Simulation summary

At the r²SCAN, of the electrons alone, at long wavelengths level, zinc selenocyanate (P212121) shows a refractive index of 1.782 and a birefringence of 0.286.

At the r²SCAN, of the electrons alone level, AlBS3 (Cc) shows a refractive index of 2.322 and a birefringence of 0.070.

At the r²SCAN, of the electrons alone, at long wavelengths level, ZrCuLiS3 (Cmc21) shows a refractive index of 2.846 and a birefringence of 0.810.

According to r²SCAN, of the electrons alone, NaReO4 (I41/a) has a refractive index of 1.739 and a birefringence of 0.073.

At the r²SCAN, of the electrons alone, at long wavelengths level, KNa(IO3)2 (R3) shows a refractive index of 1.787 and a birefringence of 0.102.

According to r²SCAN, of the electrons alone, at long wavelengths, orthorhombic perovskite PaNaO3 has a refractive index of 2.042 and a birefringence of 0.015.

At the r²SCAN, of the electrons alone, at long wavelengths level, GeO2 (I-42d) shows a refractive index of 1.620 and a birefringence of 0.010. In the lab, GeO2 (hexagonal, P3121) shows a size of the birefringence of 0.04. In the lab, GeO2 (quartz, P3121) shows a refractive index of 1.735.

At the r²SCAN, of the electrons alone, at long wavelengths level, orthorhombic distrontium silicide (Pnma) shows a refractive index of 3.530 and a birefringence of 0.104.

According to r²SCAN, of the electrons alone, at long wavelengths, Ba2BiSbO6 (R-3) has a refractive index of 2.214 and a birefringence of 0.031.

According to r²SCAN, of the electrons alone, at long wavelengths, cesium bismuth molybdate (P-3m1) has a refractive index of 1.800 and a birefringence of 0.135.

According to r²SCAN, of the electrons alone, at long wavelengths, TaSn6OF15 (Cc) has a refractive index of 1.798 and a birefringence of 0.067.

At the r²SCAN, of the electrons alone level, BiPSe2S2 (P-1) shows a refractive index of 2.754 and a birefringence of 0.697.

According to r²SCAN, of the electrons alone, at long wavelengths, rubidium lead fluoride (R3c) has a refractive index of 1.625 and a birefringence of 0.001.

At the PBEsol, of the electrons alone, at long wavelengths level, KNaN6 (P4/mcc) shows a refractive index of 1.648 and a birefringence of 0.270.

At the r²SCAN, of the electrons alone, at long wavelengths level, sodium lutetium tungstate (I-4) shows a refractive index of 1.966 and a birefringence of 0.000.

According to r²SCAN, of the electrons alone, at long wavelengths, Cs3NbO8 (I-42m) has a refractive index of 1.677 and a birefringence of 0.002.

At the r²SCAN, of the electrons alone level, BeC7N2 (I-4m2) shows a refractive index of 2.301 and a birefringence of 0.046.

According to r²SCAN, of the electrons alone, at long wavelengths, Ca4SbAsO (I4mm) has a refractive index of 2.687 and a birefringence of 0.071.

According to r²SCAN, of the electrons alone, at long wavelengths, zinc cadmium thiocyanate (P-1) has a refractive index of 1.861 and a birefringence of 0.431.

At the r²SCAN, of the electrons alone, at long wavelengths level, AuNaS2 (P4/mbm) shows a refractive index of 2.649 and a birefringence of 1.033.

At the r²SCAN, of the electrons alone, at long wavelengths level, lithium orthovanadate (P63mc) shows a refractive index of 1.737 and a birefringence of 0.057.

According to r²SCAN, of the electrons alone, at long wavelengths, LiBaScF6 (F-43m) has a refractive index of 1.494 and a birefringence of 0.000.

According to r²SCAN, of the electrons alone, at long wavelengths, ZrSc2O5 (P-1) has a refractive index of 2.132 and a birefringence of 0.069.

According to r²SCAN, of the electrons alone, at long wavelengths, GaNaS2 (Pna21) has a refractive index of 2.058 and a birefringence of 0.001.